DFT results

Crystal; Symmetry; Theory; Calculated E_g [eV]
YHI2; P6_3/mmc; HSE06 hybrid DFT; 3.65